Calculated properties

We ran DD-PBE0 on HSE06 geometries on the oxygen–vacancy complex (O$_{\mathrm{N}}$–V$_{\mathrm{N}}$) in gallium(III) nitride (GaN) (charge +1, spin 1/2, about Cs symmetry, nucleus: Ga with 2 N at 1.96 Å and 1 O at 2.10 Å, with the most spin) (remark: the isotropic part lacks core polarization) and found that its A$_{iso}$(⁶⁹Ga) is 1762 MHz and its ⁶⁹Ga anisotropic hyperfine parameter b (A∥ = a + 2b) is 40.1 MHz.
We ran DD-PBE0 on HSE06 geometries on the boron–gallium complex (B$_{\mathrm{Ga}}$–Ga$_{\mathrm{As}}$) in gallium(III) arsenide (GaAs) (charge -1, spin 1/2, about Cs symmetry, nucleus: Ga with 1 B at 2.12 Å and 3 Ga at 2.43 to 2.54 Å, part of the defect and with the most spin) (remark: the isotropic part lacks core polarization) and found that its A$_{iso}$(⁶⁹Ga) is -18.6 MHz and its ⁶⁹Ga anisotropic hyperfine parameter b (A∥ = a + 2b) is 62.6 MHz.
When vanadium (V, which isn't a vacancy) on Ga's site in beta-Ga2O3 (space group C2/m) (charge +1, spin 1/2, on the Ga site with 6 O at a mean 2.00 Å, about Cs symmetry, nucleus: Ga with 4 O at 1.82 to 1.89 Å, 3.34 Å from the atom with the most spin, mean of 2 alike) is calculated with DD-PBE0 on HSE06 geometries (remark: the isotropic part lacks core polarization), the A$_{iso}$(⁶⁹Ga) is 5.31 MHz and the ⁶⁹Ga anisotropic hyperfine parameter b (A∥ = a + 2b) is 0.40 MHz.
When the gallium–gallium complex (Ga$_{\mathrm{Mg}}$–Ga$_{\mathrm{Mg}}$) in magnesia (MgO) (charge -1, spin 1/2, about C2h symmetry, nucleus: Ga with 5 O at 2.13 to 2.44 Å, part of the defect and with the most spin, mean of 2 alike) is calculated with DD-PBE0 on HSE06 geometries (remark: this charge is never the stable one; the isotropic part lacks core polarization), the A$_{iso}$(⁶⁹Ga) is 5494 MHz and the ⁶⁹Ga anisotropic hyperfine parameter b (A∥ = a + 2b) is 13.5 MHz.
When the gallium–nitrogen complex (Ga$_{\mathrm{In}}$–N$_{\mathrm{O}}$) in bixbyite indium(III) oxide (charge +2, spin 1/2, on the In site with 6 O at a mean 2.19 Å, about C1 symmetry, nucleus: Ga with 4 O at 1.91 to 2.05 Å and 1 N at 1.92 Å, part of the defect, 1.92 Å from the atom with the most spin) is calculated with PBEsol on HSE06 geometries (remark: the isotropic part lacks core polarization), the A$_{iso}$(⁶⁹Ga) is -83.0 MHz and the ⁶⁹Ga anisotropic hyperfine parameter b (A∥ = a + 2b) is 3.13 MHz.